Simulation summary

Compound & Symmetry & Case & Method & Remark & Result \\
\hline
MgF2 & P4_2/mnm, no. 136 & (110) cleavage, tetragonal rutile structure, split between adjacent fluorine planes spaced 0.69 Å apart & r2SCAN & - & normal traction Tn at rigid opening δ = 1.05 Å 8.94 GPa; normal traction Tn at rigid opening δ = 1.4 Å 5.86 GPa; normal traction Tn at rigid opening δ = 1.9 Å 3.20 GPa; normal traction Tn at rigid opening δ = 2.6 Å 1.37 GPa; normal traction Tn at rigid opening δ = 3.6 Å 0.44 GPa \\
InP & F-43m, no. 216 & (110) cleavage, cleaved between atomic layers 2.09 Å apart, each surface terminated by both In and P & r2SCAN & - & normal traction Tn at rigid opening δ = 0.15 Å 7.16 GPa; normal traction Tn at rigid opening δ = 0.3 Å 11.5 GPa; normal traction Tn at rigid opening δ = 0.45 Å 13.6 GPa; normal traction Tn at rigid opening δ = 0.6 Å 14.4 GPa; normal traction Tn at rigid opening δ = 0.64 Å 14.4 GPa; normal traction Tn at rigid opening δ = 0.8 Å 14.0 GPa \\
Ru & P6_3/mmc, no. 194 & decohesion at a (0001) layer of phosphorus atoms substituting for ruthenium, 1 P per 4 primitive in-plane unit cells (planar density 3.95 × 10¹⁴ cm⁻²), electrically neutral cell, fracture plane between layers initially 2.13 Å apart & r2SCAN & - & normal traction Tn at rigid opening δ = 0.25 Å 27.4 GPa; normal traction Tn at rigid opening δ = 0.45 Å 32.7 GPa; normal traction Tn at rigid opening δ = 0.5 Å 32.9 GPa; normal traction Tn at rigid opening δ = 0.65 Å 31.8 GPa; normal traction Tn at rigid opening δ = 0.9 Å 27.3 GPa; normal traction Tn at rigid opening δ = 1.4 Å 16.8 GPa \\
NbC & Fm-3m, no. 225 & (111) cleavage, cleaved between atomic layers 1.29 Å apart, one surface C-terminated and the other Nb-terminated & r2SCAN & - & normal traction Tn at rigid opening δ = 0.15 Å 28.7 GPa; normal traction Tn at rigid opening δ = 0.3 Å 48.3 GPa; normal traction Tn at rigid opening δ = 0.45 Å 59.7 GPa; normal traction Tn at rigid opening δ = 0.6 Å 64.8 GPa; normal traction Tn at rigid opening δ = 0.68 Å 65.5 GPa; normal traction Tn at rigid opening δ = 0.8 Å 64.3 GPa \\
Co & P6_3/mmc, no. 194 & decohesion at a (0001) layer of beryllium atoms substituting for cobalt, 1 Be per 4 primitive in-plane unit cells (planar density 4.78 × 10¹⁴ cm⁻²), electrically neutral cell, fracture plane between layers initially 1.98 Å apart & PBEsol & - & normal traction Tn at rigid opening δ = 0.25 Å 27.5 GPa; normal traction Tn at rigid opening δ = 0.45 Å 34.8 GPa; normal traction Tn at rigid opening δ = 0.55 Å 35.5 GPa; normal traction Tn at rigid opening δ = 0.65 Å 35.0 GPa; normal traction Tn at rigid opening δ = 0.9 Å 30.0 GPa; normal traction Tn at rigid opening δ = 1.4 Å 18.0 GPa \\
Ir & Fm-3m, no. 225 & (111) cleavage with H occupying interstitial sites on the fracture plane, 1 H per 4 primitive in-plane unit cells (planar density 3.91 × 10¹⁴ cm⁻²), electrically neutral cell, fracture plane between layers initially 2.22 Å apart & r2SCAN & - & normal traction Tn at rigid opening δ = 2.2 Å 3.36 GPa \\
GaN & P6_3mc, no. 186 & (10-10) cleavage, WZ, layer spacing at cut 1.84 Å, both faces Ga–N terminated & r2SCAN & - & normal traction Tn at rigid opening δ = 1.4 Å 15.0 GPa; normal traction Tn at rigid opening δ = 1.9 Å 7.18 GPa; normal traction Tn at rigid opening δ = 2.6 Å 2.39 GPa; normal traction Tn at rigid opening δ = 3.6 Å 0.64 GPa \\
MgO & Fm-3m, no. 225 & (210) cleavage, cleaved between atomic layers 0.94 Å apart, each surface terminated by both Mg and O & r2SCAN & - & normal traction Tn at rigid opening δ = 1.05 Å 21.6 GPa; normal traction Tn at rigid opening δ = 1.4 Å 15.0 GPa; normal traction Tn at rigid opening δ = 1.9 Å 8.14 GPa; normal traction Tn at rigid opening δ = 2.6 Å 3.25 GPa; normal traction Tn at rigid opening δ = 3.6 Å 0.76 GPa \\
Cu & Fm-3m, no. 225 & decohesion at a (111) layer of calcium atoms substituting for copper, 1 Ca per 4 primitive in-plane unit cells (planar density 4.52 × 10¹⁴ cm⁻²), electrically neutral cell, fracture plane between layers initially 2.06 Å apart & r2SCAN & - & normal traction Tn at rigid opening δ = 0.25 Å 13.5 GPa; normal traction Tn at rigid opening δ = 0.45 Å 16.7 GPa; normal traction Tn at rigid opening δ = 0.53 Å 16.9 GPa; normal traction Tn at rigid opening δ = 0.65 Å 16.5 GPa; normal traction Tn at rigid opening δ = 0.9 Å 14.5 GPa; normal traction Tn at rigid opening δ = 1.4 Å 9.11 GPa \\
IrAl & Pm-3m, no. 221 & (110) cleavage, cleaved between atomic layers 2.12 Å apart, each surface terminated by both Ir and Al & r2SCAN & - & normal traction Tn at rigid opening δ = 1.4 Å 14.8 GPa; normal traction Tn at rigid opening δ = 1.9 Å 7.44 GPa; normal traction Tn at rigid opening δ = 2.6 Å 2.27 GPa; normal traction Tn at rigid opening δ = 3.6 Å 0.55 GPa \\
RuAl & Pm-3m, no. 221 & (110) cleavage, cleaved between atomic layers 2.11 Å apart, each surface terminated by both Ru and Al & r2SCAN & r2SCAN probably overstates the clean faces' magnetism & normal traction Tn at rigid opening δ = 0.15 Å 19.2 GPa; normal traction Tn at rigid opening δ = 0.3 Å 30.0 GPa; normal traction Tn at rigid opening δ = 0.45 Å 34.6 GPa; normal traction Tn at rigid opening δ = 0.55 Å 35.4 GPa; normal traction Tn at rigid opening δ = 0.6 Å 35.2 GPa; normal traction Tn at rigid opening δ = 0.8 Å 31.9 GPa \\
PtAl2 & Fm-3m, no. 225 & (100) cleavage, fluorite phase, cleavage between atomic layers spaced by 1.47 Å, one face ending in platinum and the other in aluminum & r2SCAN & - & normal traction Tn at rigid opening δ = 0.15 Å 10.3 GPa; normal traction Tn at rigid opening δ = 0.3 Å 17.0 GPa; normal traction Tn at rigid opening δ = 0.45 Å 20.9 GPa; normal traction Tn at rigid opening δ = 0.6 Å 22.7 GPa; normal traction Tn at rigid opening δ = 0.7 Å 23.0 GPa; normal traction Tn at rigid opening δ = 0.8 Å 22.7 GPa \\
Si & Fd-3m, no. 227 & (111) cleavage with He occupying interstitial sites on the fracture plane, 1 He per 4 primitive in-plane unit cells (planar density 1.95 × 10¹⁴ cm⁻²), electrically neutral cell, fracture plane between layers initially 2.36 Å apart & r2SCAN & - & normal traction Tn at rigid opening δ = 0.25 Å 16.2 GPa; normal traction Tn at rigid opening δ = 0.45 Å 20.5 GPa; normal traction Tn at rigid opening δ = 0.61 Å 21.3 GPa; normal traction Tn at rigid opening δ = 0.65 Å 21.2 GPa; normal traction Tn at rigid opening δ = 0.9 Å 19.8 GPa; normal traction Tn at rigid opening δ = 1.4 Å 12.4 GPa \\
NaCl & Fm-3m & cleavage on the (210) plane, cut between atomic planes 1.25 Å apart, with Na and Cl outermost on both sides & r2SCAN & - & normal traction Tn at rigid opening δ = 1.05 Å 3.44 GPa; normal traction Tn at rigid opening δ = 1.4 Å 2.58 GPa; normal traction Tn at rigid opening δ = 1.9 Å 1.64 GPa; normal traction Tn at rigid opening δ = 2.6 Å 0.74 GPa; normal traction Tn at rigid opening δ = 3.6 Å 0.02 GPa \\
MoSi2 & I4/mmm, no. 139 & (001) cleavage, C11b-type, Si/Si cleavage, interplanar distance 1.33 Å at the cut & r2SCAN & - & normal traction Tn at rigid opening δ = 0.15 Å 19.7 GPa; normal traction Tn at rigid opening δ = 0.3 Å 30.0 GPa; normal traction Tn at rigid opening δ = 0.45 Å 34.6 GPa; normal traction Tn at rigid opening δ = 0.6 Å 35.5 GPa; normal traction Tn at rigid opening δ = 0.8 Å 33.7 GPa; normal traction Tn at rigid opening δ = 1.05 Å 28.8 GPa \\
Nb & Im-3m, no. 229 & (100) cleavage, split where the atomic layer spacing is 1.65 Å & r2SCAN & - & normal traction Tn at rigid opening δ = 1.4 Å 18.6 GPa; normal traction Tn at rigid opening δ = 1.9 Å 12.4 GPa; normal traction Tn at rigid opening δ = 2.6 Å 7.10 GPa; normal traction Tn at rigid opening δ = 3.6 Å 2.74 GPa \\
ZrB2 & P6/mmm & cleavage on the (0001) plane, AlB2-type structure, cut between atomic planes 1.78 Å apart, with Zr outermost on one side and B on the other & r2SCAN & r2SCAN probably overstates the clean faces' magnetism & normal traction Tn at rigid opening δ = 1.05 Å 43.4 GPa; normal traction Tn at rigid opening δ = 1.4 Å 34.8 GPa; normal traction Tn at rigid opening δ = 1.9 Å 20.8 GPa; normal traction Tn at rigid opening δ = 2.6 Å 6.80 GPa; normal traction Tn at rigid opening δ = 3.6 Å 1.53 GPa \\
Fe & Im-3m, no. 229 & (110) cleavage, split where the atomic layer spacing is 1.97 Å & PBEsol & - & normal traction Tn at rigid opening δ = 1.4 Å 20.8 GPa; normal traction Tn at rigid opening δ = 1.9 Å 11.2 GPa; normal traction Tn at rigid opening δ = 2.6 Å 4.34 GPa; normal traction Tn at rigid opening δ = 3.6 Å 0.85 GPa \\
CoSi2 & Fm-3m, no. 225 & (311) cleavage, fluorite phase, cleavage between atomic layers spaced by 0.40 Å, one face ending in cobalt and the other in silicon & r2SCAN & may be of another magnetic state; r2SCAN probably overstates the clean faces' magnetism & normal traction Tn at rigid opening δ = 1.05 Å 23.9 GPa; normal traction Tn at rigid opening δ = 1.4 Å 18.3 GPa; normal traction Tn at rigid opening δ = 1.9 Å 9.59 GPa; normal traction Tn at rigid opening δ = 2.6 Å 4.17 GPa; normal traction Tn at rigid opening δ = 3.6 Å 1.30 GPa \\
In & I4/mmm, no. 139 & (001) cleavage, body-centred tetragonal structure, cut between atomic planes 2.52 Å apart & r2SCAN & in r2SCAN the structure is unstable, or nearly so, even before it's strained & normal traction Tn at rigid opening δ = 0.15 Å 1.96 GPa; normal traction Tn at rigid opening δ = 0.3 Å 3.07 GPa; normal traction Tn at rigid opening δ = 0.45 Å 3.52 GPa; normal traction Tn at rigid opening δ = 0.6 Å 3.69 GPa; normal traction Tn at rigid opening δ = 0.65 Å 3.66 GPa; normal traction Tn at rigid opening δ = 0.8 Å 3.64 GPa \\
Mo & Im-3m & cleavage through a sheet of S on Mo sites in the (110) plane, 3.56 S per nm² or 1 per 4 primitive cells of the plane, neutral cell, cut between atomic planes 2.23 Å apart & r2SCAN & - & normal traction Tn at rigid opening δ = 2.2 Å 7.83 GPa \\
CdTe & F-43m, no. 216 & (111) cleavage, cleaved between atomic layers 2.84 Å apart, one surface Cd-terminated and the other Te-terminated & r2SCAN & - & normal traction Tn at rigid opening δ = 1.05 Å 7.04 GPa; normal traction Tn at rigid opening δ = 1.4 Å 5.66 GPa; normal traction Tn at rigid opening δ = 1.9 Å 3.70 GPa; normal traction Tn at rigid opening δ = 2.6 Å 1.73 GPa; normal traction Tn at rigid opening δ = 3.6 Å 0.64 GPa \\
FeAl & Pm-3m, no. 221 & (100) cleavage, cleaved between atomic layers 1.42 Å apart, one surface Fe-terminated and the other Al-terminated & r2SCAN & a lower, probably false magnetic state was set aside & normal traction Tn at rigid opening δ = 0.15 Å 17.0 GPa; normal traction Tn at rigid opening δ = 0.3 Å 28.3 GPa; normal traction Tn at rigid opening δ = 0.45 Å 34.6 GPa; normal traction Tn at rigid opening δ = 0.6 Å 37.6 GPa; normal traction Tn at rigid opening δ = 0.7 Å 37.7 GPa; normal traction Tn at rigid opening δ = 0.8 Å 37.6 GPa \\
Al & Fm-3m, no. 225 & (111) cleavage, split where the atomic layer spacing is 2.30 Å & r2SCAN & - & normal traction Tn at rigid opening δ = 0.15 Å 8.01 GPa; normal traction Tn at rigid opening δ = 0.3 Å 12.1 GPa; normal traction Tn at rigid opening δ = 0.45 Å 13.6 GPa; normal traction Tn at rigid opening δ = 0.49 Å 13.7 GPa; normal traction Tn at rigid opening δ = 0.6 Å 13.3 GPa; normal traction Tn at rigid opening δ = 0.8 Å 11.5 GPa \\